- Co2Rh4Pt3 [C2/m]: DFT-HSE06 calculated band gap 0.00 eV
- tetragonal Ca2Au5Sn [#107]: DFT-r2SCAN calculated band gap with spin-orbit coupling 0.00 eV
- orthorhombic calcium chloride iodide [#62]: r2SCAN+rVV10 nearest neighbours (Ca–Cl) 2.73 Å, nearest neighbours (Ca–I) 3.12 Å
- Ca2CuAlO5 [Ima2]: DFT-r2SCAN largest spin moment within a sphere 0.77 μB, mean spin splitting in the top 1 eV of filled states 0.022 eV, mean spin splitting in the bottom 1 eV of empty states 0.016 eV, best other order less best altermagnet 2.6 meV per magnetic atom